Q: What does r²SCAN (on a learned potential's structures, which DFT didn't relax again where its forces were small, with any size correction from that potential's own relaxations) give for Sc2In4O9 in P-3c1 (ion: O, by: vacancy, directions: 3)?
A: The migration barrier for O by vacancies in all three directions is 0.89 eV.

Task: estimate the r²SCAN+rVV10 result for SbTe$_2$Se$_6$ in C2/m, monoclinic.
Answer: bulk modulus 31 GPa

Task: estimate the r²SCAN+rVV10 result for Ag$_2$CdSiTe$_4$ in I$\bar{4}$, tetragonal.
Answer: density 5.79 g/cm³, energy above competing phases 5 meV/atom and cohesive energy 2.98 eV/atom

Task: estimate the the study of a defect (r²SCAN+rVV10, against HSE06's band edges) result for sodium in an interstitial position (Na$_{i}$) in 1T-TiS$_2$ in P$\bar{3}$m1, trigonal.
Answer: defect's formation energy in mid-gap, under the growth that favours it 0.39 eV and interstitial's formation energy in mid-gap, from its element -1.82 eV

Q: What does PBEsol give for η-Hf$_3$N$_2$ (face: (0 1 5), rich: N)?
A: The surface energy of the lowest termination of (015) at the N-rich limit is 1.82 J/m² and the work function of the lowest termination of (015) at the N-rich limit is 3.36 eV.

Task: estimate the r2SCAN result for TaNb3C4 in Cmmm.
Answer: formation energy -0.65 eV per atom

Task: estimate the r²SCAN+rVV10 result for MgCdTe$_2$(100) in P$\bar{4}$m2, tetragonal (against: CdTe).
Answer: semilocal ionisation energy 5.85 eV and semilocal electron affinity 3.88 eV

Task: estimate the RPBE result for Pd$_6$S in P$\bar{3}$1c, trigonal (remark: on (11−22)).
Answer: double layer's capacitance in RPBE 14.6 μF/cm² and potential of zero charge in RPBE 0.04 V

Q: What does r2SCAN give for Eu$_2$CuH$_6$ in I4/mmm, tetragonal?
A: The volume is 10.2 Å³ per atom.

Q: What does r2SCAN give for Co$_{19}$Si$_8$B$_4$(110) in C2, monoclinic (remark: on the Co side of (110), with the saddle 0.05 eV below the gas)?
A: The barrier to splitting gaseous H2O in r2SCAN is 0.00 eV.

Q: What does r²SCAN+D4 give for 1T-HfTe$_2$ in P$\bar{3}$m1, trigonal?
A: The volume is 31.5 Å³ per atom.

Q: What does r2SCAN give for ScZr$_2$N$_3$(10$\bar{1}$3) in P$\bar{3}$m1, trigonal?
A: The surface energy is 1.97 J/m².

Task: estimate the HSE06 result for K2U3Te4O18 in P-1.
Answer: computed least direct gap 3.66 eV and computed band gap with spin-orbit coupling 3.34 eV

Q: What does r²SCAN+U give for ZnNiGeO4 in Pnma?
A: The volume is 10.9 Å³ per atom.

Q: What does the study of doping limits (r²SCAN+rVV10, against HSE06's band edges) give for In$_2$AlSb$_3$ in I$\bar{4}$m2, tetragonal?
A: The n-type doping limit below the conduction-band bottom is -0.30 eV, the p-type doping limit above the valence-band top is -0.70 eV and the higher doping limit is -0.30 eV.

Task: estimate the r2SCAN result for CaSeO4 in I41/a.
Answer: magnetic moment 0.00 μB per atom

Q: What does r²SCAN+rVV10 give for Mg$_3$WO$_6$ in R3, rhombohedral?
A: The magnetic moment is 0.00 μB per atom.

Q: What does r2SCAN give for Ce6PuO12 in R-3?
A: The magnetic moment is 0.42 μB per atom.

Task: estimate the r²SCAN+rVV10 result for La$_{10}$Sn$_4$O$_3$ in I4/mmm, tetragonal.
Answer: shear modulus 34 GPa and Young's modulus 87 GPa

Task: estimate the r2SCAN result for Dy$_5$Hf$_3$N$_8$ in R$\bar{3}$m, rhombohedral.
Answer: shear modulus 159 GPa and Young's modulus 382 GPa

Q: What does r2SCAN give for Ni$_2$V$_4$O$_9$ in P$\bar{3}$c1, trigonal?
A: The largest atomic moment is 1.53 μB, the magnetisation is 0.16 T and the lead of parallel spins over the best other order is -49 meV per magnetic atom.

Task: estimate the r²SCAN+rVV10 result for PbCd$_{12}$Zn$_3$Se$_{16}$ in I$\bar{4}$3m, cubic.
Answer: computed band gap 1.06 eV

Task: estimate the r2SCAN result for carbon in an interstitial position (C$_{i}$) in ScNi$_4$Ge$_2$ in P4$_2$/mnm, tetragonal.
Answer: binding energy of one added C atom -1.68 eV, volume that one added C atom takes up 8.5 Å³ and change of the cell's net moment with one C atom added 0.00 μB

Task: estimate the r2SCAN result for TiWB$_2$ in Amm2, orthorhombic.
Answer: magnetic moment 0.00 μB per atom